Simulation summary

a-InGaZnO4 obtained at a quenching rate of 270 K ps⁻¹, O atom (bonded to 1 In, 1 Ga and 1 Zn; 3.19 Å from the defect) at interstitial H (charge +1; as a hydroxyl; nearest metals Ga at 2.5 Å, Zn at 2.5 Å, Ga at 2.7 Å, Ga at 3.4 Å and In at 3.4 Å) by LAK on r2SCAN geometries (remark: such values missed their lab check; a learned potential made the glass) -> nuclear quadrupole coupling constant C_Q of ¹⁷O 4.81 MHz